At the PBEsol level, monoclinic MoCr5 [C2/m] (remark: without LO-TO splitting) shows a highest phonon wavenumber at q = 0 (without LO–TO splitting) of 345 1/cm.
At the MACE-MPA-0 (machine-learned potential) level, cubic Ti7Ge [Pm-3] (remark: without LO-TO splitting) shows a highest phonon wavenumber at q = 0 (without LO–TO splitting) of 242 1/cm.
According to PET-MAD-S 1.6 (machine-learned potential), monoclinic Cd3Hg3Se2Te4 [Cm] (+2.4% uniaxial strain parallel to [010]) (remark: without LO-TO splitting) has a highest phonon wavenumber at q = 0 (without LO–TO splitting) of 168 1/cm.
At the PBEsol level, hexagonal MgMoN2 [P63mc] (remark: without LO-TO splitting) shows a highest phonon wavenumber at q = 0 (without LO–TO splitting) of 847 1/cm.
According to r2SCAN, YRh2GeAs [I4mm] (remark: without LO-TO splitting) has a highest phonon wavenumber at q = 0 (without LO–TO splitting) of 275 1/cm.
According to rVV10, trigonal Au3PO4 [P-3m1] (remark: without LO-TO splitting) has a highest phonon wavenumber at q = 0 (without LO–TO splitting) of 878 1/cm.
According to r2SCAN, monoclinic PbSnTeSe [P21/m] (remark: without LO-TO splitting) has a highest phonon wavenumber at q = 0 (without LO–TO splitting) of 123 1/cm.
According to PET-OMAD-S (machine-learned potential), Y3Rh2Ag [P4/mmm] (+0.75% biaxial strain in the (001) plane) (remark: without LO-TO splitting) has a highest phonon wavenumber at q = 0 (without LO–TO splitting) of 185 1/cm.
According to r2SCAN, cubic BaSr3O4 [Pm-3m] (+2% equibiaxial strain in (001)) (remark: without LO-TO splitting) has a highest phonon wavenumber at q = 0 (without LO–TO splitting) of 316 1/cm.
At the r2SCAN level, LuBrI2 [P21/m] (on the lattice of LaBrI2) (remark: without LO-TO splitting) shows a highest phonon wavenumber at q = 0 (without LO–TO splitting) of 139 1/cm.
According to MACE-MPA-0 (machine-learned potential), orthorhombic Al2In2N2PAs [Pmm2] (-1% equibiaxial strain in (100)) (remark: doubtful: it relaxed to a cell whose proportions differ from the given one's by over 8%; without LO-TO splitting) has a highest phonon wavenumber at q = 0 (without LO–TO splitting) of 645 1/cm.
At the HSE06 level, rhombohedral BaSrPtGe [R3m] (remark: without LO-TO splitting) shows a highest phonon wavenumber at q = 0 (without LO–TO splitting) of 176 1/cm.
At the PBEsol level, TaCu3 [P-6m2] (remark: without LO-TO splitting) shows a highest phonon wavenumber at q = 0 (without LO–TO splitting) of 246 1/cm.
At the PBEsol level, tetragonal Mo2IrNi [P4/mmm] (remark: without LO-TO splitting) shows a highest phonon wavenumber at q = 0 (without LO–TO splitting) of 220 1/cm.
At the r2SCAN level, NiCuAl2 [P4/mmm] (on the lattice of NiPtAl2) (remark: without LO-TO splitting) shows a highest phonon wavenumber at q = 0 (without LO–TO splitting) of 323 1/cm.
According to PET-MAD-S 1.6 (machine-learned potential), monoclinic BaLaCl5 [C2/c] (remark: without LO-TO splitting) has a highest phonon wavenumber at q = 0 (without LO–TO splitting) of 243 1/cm.
According to rVV10, trigonal Hf3SSeTe4 [P3m1] (remark: without LO-TO splitting) has a highest phonon wavenumber at q = 0 (without LO–TO splitting) of 257 1/cm.
According to EAM (force field), cubic TiAu3 [Pm-3m] (remark: without LO-TO splitting) has a highest phonon wavenumber at q = 0 (without LO–TO splitting) of 189 1/cm.
According to PBEsol, Mg2Cd2HgTe5 [R3m] (at 3 GPa) (remark: without LO-TO splitting) has a highest phonon wavenumber at q = 0 (without LO–TO splitting) of 290 1/cm.
According to LDA, tetragonal Ag6S2Se [I4/mmm] (remark: without LO-TO splitting) has a highest phonon wavenumber at q = 0 (without LO–TO splitting) of 260 1/cm.
At the r2SCAN level, Ta3Ir4Cu [Pmmm] (remark: without LO-TO splitting) shows a highest phonon wavenumber at q = 0 (without LO–TO splitting) of 195 1/cm.
According to HSE12, tetragonal Ru2CuAl3 [P4/mmm] (remark: without LO-TO splitting) has a highest phonon wavenumber at q = 0 (without LO–TO splitting) of 422 1/cm.
At the PBEsol level, rhombohedral Cd2Zn3S2Te3 [R3m] (at 0.5 GPa) (remark: without LO-TO splitting) shows a highest phonon wavenumber at q = 0 (without LO–TO splitting) of 314 1/cm.
At the HSE06 level, tetragonal VMo2 [I4/mmm] (remark: without LO-TO splitting) shows a highest phonon wavenumber at q = 0 (without LO–TO splitting) of 323 1/cm.